Computed values

At the DFT (PBEsol) level, NaLiAsPN4 (space group I-4, #82) shows a volume of 10.9 Å³/atom. According to SevenNet-0 (machine-learned potential), Ge3Si2C (space group Imm2, #44) (under uniaxial strain of +1.5% in the [001] direction) has a volume of 17.8 Å³/atom.